When the recoil ejection of GeCl from the surface of (2×1)-reconstructed germanium (100) surface with one chlorine atom bonded to each dimer atom (kick 50° from the outward normal at a random open azimuth to the group GeCl as a whole, which has 3 Ge-Ge bonds to the surface and whose Ge lies 2.03 Å below the highest atom, 1.28 nm² cell at 0 K, one trajectory after a recoil of 10.4 eV) is calculated with r²SCAN molecular dynamics, the normal kinetic energy of GeCl at 148.96 fs is 2.52 eV, the normal kinetic energy of GeCl at 174.03 fs is 1.95 eV, the normal kinetic energy of GeCl at 203.47 fs is 1.27 eV, the normal kinetic energy of GeCl at 243.37 fs is 0.75 eV and the normal kinetic energy of GeCl at 288.73 fs is 0.62 eV.